Ta5W4Zn, (101) slab, film thickness ~13 Å, {510}-oriented with respect to the parent cubic axes, Hf in place of the outermost Ta; DFT-PBEsol; mean nearest-neighbour distance: 2.712 Å; thickness between the outermost atoms: 12.13 Å; d_NN between a substituted site and the rest of the film: 2.715 Å
BaSr4Au2O8 [I4/mmm]; SevenNet-l3i5+D3(BJ) (machine-learned potential); C44: 19.95 GPa; highest Γ-point phonon frequency of the simulation cell: 562.5 1/cm; formation energy referenced to the I4/mmm phases of Ba5Au2O8 and Sr5Au2O8: -3.109 meV/atom; isotropic Poisson ratio (VRH): 0.331; polycrystalline longitudinal sound velocity: 4.296 km/s; aggregate shear-wave velocity V_S: 2.160 km/s
Au6Si [R-3, No. 148]; DFT-HSE06; calculated electronic band gap: 0.0 eV
Ti2MoAl5 [P4/mmm, No. 123], neutral Mo_Ti defect (site 2 of 2), simulation box of 32 atoms; DFT-PBEsol; density of states within about 0.4 eV of the Fermi energy: 0.675 states/eV per atom
LiFeTi2O6 [R3, No. 146]; SOGGA (remark: not the ground state); calculated largest eigenvalue gap in the neighborhood of the Fermi level: 0.757 eV; calculated E_gap (HOMO-LUMO): 0.757 eV
MnCoGe [P63/mmc]; PBEsol+DMFT; largest paramagnetic-state d-shell local moment at long times: 2.750 μB; maximum equal-time d-shell moment: 3.093 μB
NaRhF6 [Fm-3m], (001) surface, 8.3 Å film; DFT (LDA); density of states within about 0.2 eV of the Fermi energy: 0.961 states/eV per atom; spin polarization around the Fermi energy: -99.92 %; max. atomic spin moment m_s: 1.115 μB
LiYF4 [I41/a, No. 88], (001) facet, 13.3 Å slab; HISS; calculated minimum direct energy gap: 10.12 eV; vs lab value: bulk LiYF4 (scheelite, I41/a): band gap = 10.3 eV (single crystal)